Formula, Case, Theory, Remark, Result
an extra O atom in amorphous Pd80Si20, "in one cell, at the highest saddle of the easiest endless path, with nearby atoms Pd 2.13, Pd 2.15, Pd 2.24, Pd 2.24, Pd 2.61, Pd 2.64 Å away, without zero-point energy", RPBE on rescaled r²SCAN geometries, not checked against measurements; for H in metallic glasses such barriers are mostly above the measured ones; a learned potential made the glass, activation energy for permeation per atom relative to triplet O2 gas 1.03 eV; diffusion activation energy 1.31 eV
one carbon atom introduced into the amorphous W64B20N16 structure, "in one cell, at the highest saddle of the easiest endless path, with nearby atoms B 1.68, W 2.02, W 2.08, W 2.22, W 2.35 Å away, without zero-point energy", RPBE on rescaled r²SCAN geometries, not checked against measurements; for H in metallic glasses such barriers are mostly above the measured ones; a learned potential made the glass, "Q_perm per atom, from diamond 2.38 eV"